Calculated properties

formula & space group & system & theory & remark & result \\
\hline
slab model of the orthorhombic Pca21 ZrO$_{2}$ (001) surface (free-standing, 6 cation layers) & - & without surface passivation, polar axis along [001], surfaces designated by the film's polarization as cut & r²SCAN+rVV10 & not checked against measurements; the film left that phase as it relaxed, and what it became depends on the search & excess stress per surface in the direction of the 5.06 Å cell edge (positive values tensile) 0.94 N/m; excess stress per surface transverse to the 5.06 Å cell edge (positive values tensile) 6.99 N/m; excess shear stress per face along the 5.06 Å cell edge (absolute value) 3.45 N/m \\
LiLaBi$_{2}$ & P4/nmm & geometry optimized at the r²SCAN level & PBEsol + Boltzmann transport with a constant relaxation time & the same calculation in r2SCAN missed its lab check on Hall coefficients for a constant mean free path; without dispersion, so weakly bound layers or chains may lie too far apart; so anisotropic that a polycrystal's value can lie far from the mean & ordinary Hall coefficient R$_{0}$ at 295 K in a weak field parallel to a (negative for electron-like carriers) -23.0 ×10⁻¹⁰ m³/C; weak-field ordinary Hall constant at 295 K for a c-axis field (positive if hole-like) 0.370 ×10⁻¹⁰ m³/C; ordinary Hall coefficient R$_{0}$ in the weak-field limit at 295 K, averaged over directions (negative for electron-like carriers) -15.2 ×10⁻¹⁰ m³/C \\
zinc-blende GaP & F-43m & Sb on Ga's site, charge +2, no free-carrier scattering, 1e20 defects/cm³ & PBEsol (partly with r²SCAN force constants) + T-matrix and Boltzmann transport & the same calculation in r2SCAN missed its lab check on dopants that give free carriers; the defect's scattering is probably a little low & lattice thermal conductivity κ$_{L}$ at 200 K 78.1 W/mK; lattice thermal conductivity κ$_{L}$ at 400 K 41.0 W/mK; lattice thermal conductivity κ$_{L}$ at 600 K 27.6 W/mK \\
Fe(O$_{2}$CH)⁺ + O$_{2}$CH + 2e⁻ channel in electron ionization of gas-phase Fe(O$_{2}$CH)$_{2}$ & - & - & r²SCAN-D4//ωB97X-D3(BJ) & not checked against measurements & E$_{th}$ (thermochemical, 0 K) 12.07 eV \\
diamond cubic Si & Fd-3m & N on Si's site next to interstitial N, charge 0, C2 symmetry & PBEsol at r²SCAN's lattice & - & ⟨d(N–Si)⟩ (other N of the defect pair, 3 neighbors, 64-site cell, 1 k-point) 1.801 Å; mean N–Si distance (one N of the defect pair to 3 Si neighbours, 64-site cell, 1 k-point) 1.801 Å \\
the gas-phase dissociative ionization e⁻ + CF3CH=CF2 → CF2CHCF2 + F⁺ + 2 e⁻ & - & parent molecule: 1,1,3,3,3-pentafluoropropene & r²SCAN-D4//ωB97X-D3(BJ) & - & E$_{th}$ (thermochemical, 0 K) 22.32 eV \\
manganese on the Ni sublattice at the Σ3 (112)[1$\bar{1}$0] symmetric tilt grain boundary in NiAl with the CsCl structure & - & boundary loaded with 2.49 solute atoms per nm² & LDA & - & magnetic moment of the Mn solute 2.04 μB \\
wz-Al$_{0.83}$Sc$_{0.17}$N with a cation-site Ga concentration of 16.7% & - & fully relaxed, single Al$_{32}$Sc$_{8}$Ga$_{8}$N$_{48}$ SQS & PBEsol & - & static dielectric constant perpendicular to c at fixed strain 9.47; ε$_{zz}$ (static, z ∥ c) at constant strain 11.71 \\
an isolated pair of neutral Te and Hg atoms & - & lowest electronic state found, relative to the separate atoms & scalar-relativistic MP2 & not checked against measurements & interatomic potential at 0.9 Å 561.0 eV; interatomic potential at 1 Å 355.9 eV; interatomic potential at 1.1 Å 226.4 eV; interatomic potential at 1.2 Å 144.5 eV; interatomic potential at 1.3 Å 92.73 eV; interatomic potential at 1.4 Å 59.72 eV \\
bixbyite In$_{2}$O$_{3}$ & - & As interstitial defect ($\mathrm{As_{i}}$) & r²SCAN with HSE06 band edges & a lower state may be missing; an unsure finite-size correction; the host's gap may be too narrow & (3+/5+) charge transition level above the VBM 0.58 eV; (3+/5+) charge transition level below the CBM 2.03 eV \\
a-InGaZnO (In:Ga:Zn = 1:1:2) & - & O atom (neighbours Ga at 1.84 Å (which has 5 O), Zn at 1.98 Å (4 O), In at 2.11 Å (5 O), In at 2.35 Å (6 O)), melt-quench model no. 3, without defects, 1 eV smearing, energy calibration from the experimental ZnO peak position & r²SCAN with a full core hole & not checked against measurements; a learned potential made the glass & O K-edge absorption cross section at the 1st of 2 peaks 1.07 Mb; peak absorption cross section at the oxygen K edge (2nd peak out of 2) 0.61 Mb \\
amorphous InGaZnO$_{4}$ cooled from the melt at 270 K/ps & - & O atom (bonded to 1 In and 2 Ga at 1.84 to 2.14 Å), defect-free, melt-quenched sample 2 & HSE06 on r²SCAN geometries & such values missed their lab check; a learned potential made the glass & ¹⁷O quadrupolar coupling constant C_Q 5.29 MHz \\
polar Pca2₁ phase of ZrO$_{2}$ with 6.25 cat.% Ba and compensating vacancies on 3.12% of O sites & - & one Zr$_{30}$Ba$_{2}$O$_{62}$ quasi-random supercell as a single-domain (001) film, equibiaxial strain of 0%, Voigt axes set with 1 on the long axis and 3 on the polarization vector counted from the fluorite structure & LDA & not checked against measurements & second-order elastic constant C44 82 GPa; second-order elastic constant C55 79 GPa; second-order elastic constant C66 102 GPa \\
freestanding HfO$_{2}$ membrane with ($\bar{1}$01) faces and 4 cation layers, derived from the monoclinic P21/c polymorph & - & nothing adsorbed on either face & one-shot HSE06 on r²SCAN+rVV10 orbitals and geometries & not checked against measurements; the film left that phase as it relaxed, and what it became depends on the search; the k-mesh can miss a band edge & VBM depth below the mean vacuum level of the two faces 7.47 eV; electron affinity averaged over both surfaces 1.58 eV; calculated energy gap (counting any surface states) 5.9 eV \\
gas-phase dissociative electron attachment e⁻ + Ge(CH2Ph)Cl3 → Ge(CH2Ph)Cl2⁻ + Cl & - & - & B2GP-PLYP-D3(BJ)//ωB97X-D3(BJ) & not checked against measurements & E$_{th}$ (thermochemical, 0 K) 0.90 eV \\
the reaction CHCHCHCHC(CH)O* → CHCHCHCHC(C)O* + H* on Ir(211) & - & - & rev-vdW-DF2 & - & C-H bond length in the transition state (breaking bond) 1.39 Å; absolute value of the transition-state imaginary frequency, frozen slab 662 cm⁻¹; net Bader charge of the adsorbate at the transition state -0.79 e; change in forward activation energy on including zero-point energy -0.16 eV \\
gaseous Hf(OSiH2OSiH2OH)I3 & - & - & ωB97X-D3(BJ) & - & total dipole moment 4.80 D \\
Co at the Cu(111)/Ta-terminated rock-salt TaN(111) coincidence interface & - & site of lowest segregation energy, one solute atom per 0.72 nm², near-coincidence match of 13:9 surface cells, in-plane rotation 13.9°, misfit accommodated by straining TaN -2.3% and -2.3% & r2SCAN & an idealized interface, with no sites tried inside the TaN; the partner has distorted & nearest Cu neighbour distance from the Co solute 2.40 Å; nearest Ta neighbour distance from the Co solute 2.57 Å; Bader charge of the cobalt solute -0.16 e; Hirshfeld spin moment of the Co solute 1.67 μB; atomic volume of the Co solute (Voronoi) 12.5 Å³ \\
single Co adatom on a pseudomorphic Co overlayer one atomic layer thick on Cu(111) & - & - & r²SCAN+rVV10 & this method missed its lab check on metal adatoms; the added element's arrangement is assumed & adsorption energy referenced to the isolated gas-phase atom (negative if bound) -4.406 eV \\
LaRu$_{2}$Si$_{2}$ & I4/mmm & geometry optimized at the r²SCAN level & LAK + Boltzmann transport with a constant mean free path & not checked against measurements & transverse Lorentz-force magnetoresistance Δρ/ρ (mean over three axes, B × MFP = 100 T nm) 0.57 %; transverse Lorentz-force magnetoresistance Δρ/ρ (mean over three axes, B × MFP = 1000 T nm) 19 %; longitudinal orbital magnetoresistance Δρ/ρ at Bℓ = 100 T nm, averaged over three axes 0.18 %; longitudinal orbital magnetoresistance Δρ/ρ at Bℓ = 1000 T nm, averaged over three axes 3.8 % \\
zinc-blende SiGe & - & B interstitial defect ($\mathrm{B_{i}}$), an ordered alloy, charge 0, spin 1/2, about Cs symmetry, nucleus: Si with 4 Ge at 2.32 to 2.41 Å, 2.32 Å from the atom with the most spin, mean of 2 alike & PBEsol on HSE06 geometries & this charge is never the stable one & Voronoi spin population of the atom 0.034 electrons \\
CH$_{3}$C(CH$_{3}$)NCCH$_{2}$* → CH$_{3}$C(CH$_{3}$)NC* + CH$_{2}$* on Ni/Si-terminated NiSi(111) & - & - & RPBE//rev-vdW-DF2 & not checked against measurements & ΔE$_{r}$ (each adsorbed species calculated separately) -0.38 eV \\
α-cristobalite SiO$_{2}$(101) with 4.9 Q3 silanols (single Si-OH) per nm² & - & reaction Hf-O-H* + ZrCl4 → Hf-O-ZrCl3* + HCl (next cycle's ligand exchange; following O-H* + HfCl4 → O-HfCl3* + HCl and then O-HfCl3* + H2O → O-HfCl2(OH)* + HCl and then O-HfCl2(OH)* + H2O → O-HfCl(OH)2* + HCl and then O-HfCl(OH)2* + H2O → O-Hf(OH)3* + HCl; the grafted Hf is bonded to one O and one OH of the surface), A = 1.63 nm² per surface cell & r²SCAN+rVV10 & not checked against measurements & reaction energy from separated reactants to separated products -0.51 eV; E$_{rxn}$ at the most stable site found (separated products vs. separated reactants) -0.68 eV; energy of the adsorbed products relative to the separated reactants, before desorption -0.78 eV; E$_{des}$ of the gaseous product 0.27 eV \\
a-Si$_{3}$N$_{4}$ with an areal density of 4.3 per nm² for NH$_{2}$ and 4.3 per nm² for NH & - & reaction [C2H4S2]H* + HfCl4 → [C2H4S2]HfCl3* + HCl at a full inhibitor layer of 1,2-ethanedithiol (bound by ethanedithiol + NH2* → C2H5S2* + NH3; 3.4 per nm²), less one molecule per cell,, A = 1.16 nm² per cell & ωB97M-V//r²SCAN+rVV10 & not checked against measurements; its edge-sharing tetrahedra may be unusually reactive; one patch of a glass that a learned potential made; the reference layer relaxed to a lower form; the slab has a lower form & ΔE$_{rxn}$ (separated reactants → adsorbed products) -0.17 eV; reaction energy from the separated reactants to the separated products 0.40 eV \\
clean (110) facet of Mo & - & reaction GaMe3 → C3H8Ga* + H* (by C-H scission; GaMe3 = trimethylgallium) at a full inhibitor layer of butanethiol (bound by BuSH → C4H9S* + ½ H2; 5.9 per nm²), A = 1.54 nm² per cell & r²SCAN+rVV10 & not checked against measurements; an unconfirmed saddle & transition-state energy relative to the separated reactants 1.94 eV; activation barrier relative to the adsorbed state 2.35 eV; E$_{TS}$(inhibited) − E$_{TS}$(uninhibited), each at its best site 3.45 eV \\
transition state of the gas-phase reaction Ru(C2H5)Cp(CO) + cyclo[NHSiH2NHSiH2] → RuH(cyclo[NSiH2NHSiH2])(C2H5)Cp(CO) & - & singlet path; second reactant: a molecular model of a silazane ring of two Si; surface modeled: silicon nitride & ωB97X-D3(BJ) & - & distance between the H and N atoms of the bond being broken 1.58 Å; MBO of the breaking H–N bond 0.17; incipient Ru–H bond distance 1.58 Å; Mayer's bond order for the nascent ruthenium-hydrogen bond 0.68; incipient Ru–N bond distance 2.10 Å; Mayer's bond order for the nascent ruthenium-nitrogen bond 0.45 \\
aqueous [Co(NH3)(H2O)5]²⁺ & - & octahedral, quartet & ωB97M-V/SMD//B3LYP-D4 with 12 explicit outer waters & - & total IAO charge of the explicit outer hydration shell 0.44 e \\
gaseous MnCl & - & - & PBE0-D3(BJ) & - & permanent dipole moment 2.85 D; ε$_{HOMO}$ -5.83 eV; calculated H-L gap 3.35 eV; zero-point energy (ZPE) 2.3 kJ mol⁻¹; S°_298 254 J/(mol K); strongest infrared absorption peak, harmonic wavenumber 379 cm⁻¹ \\
bare CoSi2(111), ending in a Si-Co-Si trilayer & - & surface Si atom (bonded to 3 Co and 2 Si, and to O of the adsorbate; 1.4 Å below the adsorbate-free surface's top heavy atom) beside reacted N2O (split into N2 (on Co) and O (on Si)), coverage 0.91 per nm² & r²SCAN on r²SCAN+rVV10 geometries & other products may be lower & Bader charge on Si in the ground state 1.15 e; QTAIM charge of Si in the presence of the core hole, including the hole's charge 0.31 e \\
gas-phase dissociative ionization e⁻ + MoCp(NH2) → MoCp⁺ + NH2 + 2 e⁻ & - & - & PBE0-D3(BJ)//ωB97X-D3(BJ) & not checked against measurements & E$_{th}$ (thermochemical, 0 K) 9.96 eV \\
(107)[010] symmetric tilt boundary of C11b-WSi$_{2}$ & - & - & r2SCAN & - & distance from the centre of the largest interstitial void to the nearest atomic nucleus 2.14 Å \\
Si–N bond-breaking reaction between H$_{2}$PO$_{4}$⁻ and a cluster mimicking silicon nitride (Si(NH$_{2}$)$_{2}$F-NHSiH$_{3}$) under aqueous conditions & - & 1 M etchant, 3 more waters treated explicitly, associative channel & ωB97M-V/SMD//B3LYP-D4 & this method missed its lab check; no saddle was found, so a constrained structure stands in for it & ΔE$_{el}$ of the Si–N bond-breaking transition state TS3 vs. separated reactants -37.7 kJ mol⁻¹ \\